First-principles data

K$_3$PdHS$_2$O$_6$Cl$_2$ (space group Cmc2$_1$, #36) by DFT-r2SCAN => effective mass of electrons along the crystallographic a axis 0.95 m₀, m$_e$* along c 2.5 m₀, electron mass parallel to the b-axis 3.1 m₀
C$_{18}$H$_{18}$N$_4$O$_{10}$S$_2$ (space group P$\bar{1}$, #2) by r²SCAN+rVV10 => effective mass of electrons along the crystallographic a axis 2.1 m₀, electron effective mass m$_e$* (12° off the b-axis) 3.8 m₀, conduction-band effective mass at 7° from the normal to the (001) plane 11 m₀
LaAg$_5$F$_8$ (space group I$\bar{4}$m2, #119) by DFT-r2SCAN => effective mass of conduction electrons within the a–b plane 0.63 m₀, m$_e$* along c 0.47 m₀
Na$_2$Mg$_5$(PO$_4$)$_4$ (space group P$\bar{1}$, #2) by DFT-r2SCAN => conduction-band effective mass 29° off the bc-plane normal 0.47 m₀, effective electron mass at 12° to the [101] direction 0.48 m₀, effective electron mass at 16° to the b* axis 0.50 m₀